1. polar orthorhombic (Pca21) HfO₂ with Te on 6.25% of the cation sites, σ = 0, Hf₃₀Te₂O₆₄ SQS (one configuration), homogeneous P reversal through P4_2/nmc: HSE06 on r²SCAN+rVV10 geometries (remark: not checked against measurements; the tetragonal structure is distorted) switching barrier 94.7 meV per formula unit
2. magnesium- and titanium-codoped wurtzite Al₀.₆₇Sc₀.₃₃N, with 2.08% and 2.08% of cation sites occupied, respectively, unstressed, one Al₃₀Sc₁₆TiMgN₄₈ SQS, +P to −P along the lowest unconstrained path located, 48 f.u. switched: HSE06 on r²SCAN+rVV10 geometries (remark: not checked against measurements) switching barrier 57.4 meV per formula unit
3. polar orthorhombic (Pca21) HfO₂ with Si on 6.25% of the cation sites, (001)-oriented film at -2% epitaxial strain, biaxial, one Hf₃₀Si₂O₆₄ special quasirandom structure, uniform switching through the t-phase: DFT-LDA (remark: not checked against measurements; the tetragonal structure is distorted) switching barrier 59.8 meV per formula unit, energy of the reversed state relative to the start, with the dopants left in place 9.8 meV per formula unit, spontaneous polarization (half the charge switched along c) 55.1 μC/cm²
4. magnesium-doped wurtzite ZnO (50% of cation sites), film orientation (0001), +3% biaxial strain, single quasi-random Zn₂₄Mg₂₄O₄₈ supercell, lowest unconstrained path located for switching 48 formula units: GGA-PBEsol (remark: not checked against measurements; its saddle is one of uniform reversal) switching barrier 33.3 meV per formula unit